Calculated properties

| Compound | Space group | System | Method | Remark | Result |
|---|---|---|---|---|---|
| the gas-phase reaction MgCpBr → MgCp + Br | - | - | a collision-limit estimate on PBE0-D3(BJ) | not checked against measurements | common logarithm of an upper bound on the high-pressure-limit rate constant in s⁻¹ at 200 °C -28.3; common logarithm of an upper bound on the high-pressure-limit rate constant in s⁻¹ at 300 °C -20.5; common logarithm of an upper bound on the high-pressure-limit rate constant in s⁻¹ at 400 °C -15.0 |
| single Mo atom on S-deficient freestanding monolayer 1T-HfS2, with a closest pair of S atoms removed from the top and bottom surfaces | - | at the site where it adsorbs | r²SCAN+rVV10 | this method missed its lab check | atom-to-midplane distance of the sheet 1.60 Å |
| clean Si(001)-2×1, with one Ge atom in the nearest like top site that isn't bonded to the site | - | reaction SiH2Cl2(g) → SiHCl2* + H* (dissociative adsorption) at the two atoms of one dimer (bare Si and bare Si), 2.36 nm² cell | transition-state theory on r²SCAN+rVV10 | this method missed its lab check on barriers | log10 of the number of barrier crossings per second per free site from the gas at 1 Torr, 400 °C 2.6; log10 of the number of barrier crossings per second per free site from the gas at 1 Torr, 600 °C 2.3; log10 of the number of barrier crossings per second per free site from the gas at 1 Torr, 800 °C 2.2; log10 of the number of barrier crossings per second per free site from the gas at 1 Torr, 1000 °C 2.2; lg(k/s⁻¹), adsorbed state → TS, at 400 °C 10.2; lg(k/s⁻¹), adsorbed state → TS, at 600 °C 10.5 |
| charge-compensated Ga-doped tetragonal ZrO2 (P42/nmc) with Ga on 6.25% of cation sites and vacancies on 1.56% of O sites | - | relaxed lattice parameters and positions (zero stress), one Zr30Ga2O63 SQS, no configurational averaging | GGA-PBEsol | the same calculation in r2SCAN+rVV10 missed its lab check | energy referenced to the polar Pca21 structure -4.0 meV per formula unit |
| gaseous PCl2(OiPr) | - | name: dichloro(isopropoxy)phosphine | binary-encounter-Bethe (BEB) theory on Hartree-Fock orbitals with an ωB97M-V threshold | not checked against measurements | σ_max (total electron-impact ionization) 17.7 Å²; peak position of the electron-impact ionization cross section 76 eV |
| reaction NH2* + O* → NH* + OH* on the Al/Sc-terminated Al3Sc(111) surface | - | - | rev-vdW-DF2 | this method missed its lab check | barrier height from the separately adsorbed reactants 1.03 eV |
| amorphous 2:1:2 indium-gallium-zinc oxide | - | O atom (neighbours Ga at 1.81 Å (which has 5 O), Ga at 1.83 Å (3 O), Zn at 2.04 Å (5 O); 2.73 Å from the defect) at an O vacancy (charge +1; the missing O was bonded to 1 In and 2 Ga; nearest metals Ga at 1.6 Å, Ga at 2.0 Å, In at 2.5 Å, Zn at 3.4 Å and Zn at 3.5 Å) | HSE06 on r²SCAN geometries | not checked against measurements; a learned potential made the glass; the structure isn't a minimum in HSE06; it may ionize in a larger cell; this form is never the stable one in HSE06 | contact hyperfine parameter for O-17 -50.4 MHz; principal value of A(¹⁷O) with the smallest magnitude -40.0 MHz; principal ¹⁷O hyperfine coupling constant of intermediate magnitude -40.5 MHz; largest-magnitude principal value of the ¹⁷O hyperfine tensor -70.8 MHz |
| one Au atom on free-standing monolayer 1H-MoS2 with three empty S columns about one ring | - | - | r²SCAN+rVV10 | this method missed its lab check | Eb at the lowest-energy site, relative to the free atom (positive = bound) 4.20 eV; saddle-point energy for passing through, measured from the free-atom limit -2.70 eV; formation energy at the most stable site, referenced to bulk Au -0.38 eV; energy at the through-sheet saddle point with respect to bulk gold 1.12 eV; most favourable site energy, adatom on the perfect sheet taken as zero -3.16 eV; energy of the penetration transition state referenced to the adatom on the pristine sheet -1.65 eV |
| Mo3Si (trimolybdenum silicide) | Pm-3n, cubic | germanium atom occupying a silicon lattice site | r²SCAN | not checked against measurements | relative formation energy of Ge (most stable site = 0) under extreme Mo-rich conditions, at which a native defect forms at no energy cost 0.00 eV; relative formation energy of Ge (most stable site = 0) under extreme Si-rich conditions, at which a native defect forms at no energy cost 0.00 eV; formation energy above that of the most favorable Ge site, for chemical potentials at the middle of their allowed range 0.00 eV |
| CH3CC adsorbed on O-precovered Ru(0001) with 9.8 O atoms per nm² | - | slab cell with a surface area of 1.02 nm² | rev-vdW-DF2 | - | total net Bader charge summed over the adsorbate atoms -0.40 e; ΔΦ (after minus before adsorption) -0.68 eV; highest harmonic vibrational frequency of the adsorbate 3040 cm-1 |
| bare Ru(0001) versus AlN(0001), with NH2 on three in four of the top Al atoms and NH3 on the rest | - | initial uptake of (ethylcyclopentadienyl)(pyrrolyl)ruthenium with no inhibitor, precursor at 10 Pa | transition-state theory on optB88-vdW//r²SCAN+rVV10 (no better than guessing on published processes) | r2SCAN+rVV10 missed its lab check on sticking probabilities; first steps on ideal surfaces, not a film's selectivity; this approach missed its lab check on selectivity; uptake on AlN may be too high; uptake on Ru(0001) may be too high | lg of the substrate-to-substrate uptake rate ratio, Ru(0001) divided by AlN, T = 150 °C 18.4; lg of the substrate-to-substrate uptake rate ratio, Ru(0001) divided by AlN, T = 250 °C 15.7; lg of the substrate-to-substrate uptake rate ratio, Ru(0001) divided by AlN, T = 350 °C 13.8 |
| (-111) face of bare monoclinic ZrO2 | - | ordered monolayer of the thiol C12H10S (R-SH → RS* + H*, R = biphenyl-4-yl, H* on a surface anion), 2.25 molecules/nm², 1 per cell | rev-vdW-DF2 | this kind of calculation missed its lab check; such tilts were far too large | chain tilt angle from the surface normal 58 ° |
| amorphous In-Ga-Zn oxide (In:Ga:Zn = 5:1:3) | - | In atom (bonded to 6 O; 3.59 Å from the defect) at an O vacancy holding one H (charge -1; as H on metal; the missing O was bonded to 1 Ga and 2 Zn; nearest metals In at 1.6 Å, In at 1.8 Å, Zn at 1.9 Å, Zn at 3.5 Å and In at 3.6 Å) | r²SCAN | such values missed their lab check, which had only other elements; a learned potential made the glass; it may ionize in a larger cell; metals trap two of the electrons, and in HSE06 such forms are almost never as stable as charge +1 | ¹¹⁵In quadrupole coupling C_Q (eQV_zz/h) -225 MHz; electric field gradient asymmetry parameter 0.57 |
| diamond cubic Si | Fd-3m | Mn on Si's site, neutral, 3 unpaired electrons, 1e20 defects/cm³, 300 K, relaxation-time approximation | r²SCAN + T-matrix and Boltzmann transport | this method missed its lab check; leaves out scattering by the defect's spin or reorientation; rough, as its electronic state depends on the k-points; sensitive to a small gap between the defect's levels | phonon frequency f_50 at 50% of the accumulated κph 4.6 THz; MFP below which phonons contribute 50% of the lattice thermal conductivity 49 nm |
| Ge cluster model Ge(GeH3)3-GeH3 undergoing Ge-Ge oxidation by HO2⁻ in water | - | alternative to the lowest reaction path found, via single-step oxidation, 3 extra explicit waters, c(etchant) = 1 mol/L | ωB97M-V/C-PCM//B3LYP-D4 | this method missed its lab check; ωB97M-V's barriers for Ge and SiGe are far above those from measured etch rates | maximum Gibbs energy rise from the reactants or any minimum to a later transition state at 25 °C 110.9 kJ mol⁻¹ |
| tetragonal (P42/nmc) ZrO2 with Nb on 3.12% of the cation sites and N on 1.56% of the anion sites | - | stress-free, one quasi-random Zr31NbO63N cell | r²SCAN+rVV10 | - | effective coordination number of nitrogen 2.5; mean bond distance of N to its bonded neighbours 2.016 Å |
| gaseous BH2Me | - | name: methylborane | r²SCAN-D4//ωB97X-D3(BJ) | this method's mean absolute error is over its lab check's limit | IE_v 11.49 eV |
| 3C-SiC | F-43m | In on C's site, charge +2, 3 unpaired electrons, no free-carrier scattering, 1e20 defects/cm³ | PBEsol (partly with r²SCAN force constants) + T-matrix and Boltzmann transport | the same calculation in r2SCAN missed its lab check on dopants that give free carriers; the defect's scattering is probably a little low; leaves out scattering by the defect's spin or reorientation; from a small supercell, whose images affect the defect strongly | average rate of phonon scattering by defects at 2 THz 6.8 ns⁻¹; average rate of phonon scattering by defects at 3 THz 230 ns⁻¹; average rate of phonon scattering by defects at 4 THz 24 ns⁻¹; average rate of phonon scattering by defects at 6 THz 51 ns⁻¹; average rate of phonon scattering by defects at 8 THz 160 ns⁻¹; average rate of phonon scattering by defects at 12 THz 170 ns⁻¹ |
| clean Mo(110) | - | ordered monolayer of the amine C4H11N (R-NH2 → RNH2*, R = butyl), 4.77 molecules/nm², 1 per cell | rev-vdW-DF2 | - | tail gauche bond count 0 per cell; avg. no. of bonds to substrate 1 per molecule; molecule–substrate bond length d(N–Mo) 2.31 Å |
| wurtzite gallium(III) nitride | - | fluorine interstitial defect, q = -1, C3v | HSE06 at r²SCAN's lattice | further local modes may be missing | average distance between the defect F atom and 3 neighboring Ga atoms 1.979 Å |
| neutral V atom interacting with a neutral Y atom in vacuum | - | lowest-energy state found, separate α and β spatial orbitals | scalar-relativistic Hartree-Fock | unlike r2SCAN's | 2M_S at R = 0.25 Å 2; 2M_S at R = 0.3 Å 4; 2M_S at R = 0.5 Å 2; 2M_S at R = 1.2 Å 2; 2M_S at R = 1.3 Å 2; 2M_S at R = 1.4 Å 4 |
| HfO2 | Pca21 | interstitial Mn, in the lowest form on its migration path | r²SCAN | a rival form or path lies close; the supercell may bias an open shell's anisotropy; not checked against measurements | minimum principal component of the elastic dipole tensor for q = 0 (positive = expansive) 9.9 eV; intermediate principal elastic dipole component, charge 0 (sign convention: positive = expansive) 12.4 eV; largest principal value of the elastic dipole tensor in charge state 0 (positive for lattice expansion) 18.8 eV |
| bare TiN(100) slab | - | tetrakis(dimethylamido)zirconium adsorbed on a full inhibitor layer of bis(dimethylamino)dimethylsilane (bound by SiMe2(NMe2)2 → SiC4H12N* + C2H6N*; 1.1 per nm²), in-plane cell area 1.78 nm² | transition-state theory on optB88-vdW//r²SCAN+rVV10 | not checked against measurements; with estimated vibrations | Arrhenius parameter Ea of molecular desorption at 250 °C 0.90 eV; decadic logarithm of the molecular desorption rate constant in s⁻¹ at 150 °C 8.2; decadic logarithm of the molecular desorption rate constant in s⁻¹ at 250 °C 10.3; decadic logarithm of the molecular desorption rate constant in s⁻¹ at 350 °C 11.7 |
| *HCO → *CH + *O on NbSi2(10-12) (Si-terminated) | - | - | harmonic transition-state theory on optB88-vdW//rev-vdW-DF2 | the same calculation in rev-vdW-DF2 missed its lab check on barriers; the surface itself rearranges | log₁₀(k_−1/s⁻¹), reverse step, per site with θ = 1 for each reacting adsorbate, T = 300 °C -6.4 |